First-principles data

CuInP2S6-type monolayer of CuBiP2S6, relaxed from a polar start, dipole pointing up
functional: r2SCAN+rVV10
remark: not checked against measurements
shortest Bi–S interatomic distance for Bi with 6 neighbours: 2.77 Å
distance from 6-coordinate Bi to its farthest S neighbor: 2.91 Å
Cu-S distance for Cu with 3 neighbors: 2.23 Å

Bi adatom on free-standing 1H-WS2 monolayer with a WS_3 vacancy cut from the upper face, one W removed with three of its S neighbours, where it lands from above
functional: r2SCAN+rVV10
nearest-neighbor Bi–S distance: 2.74 Å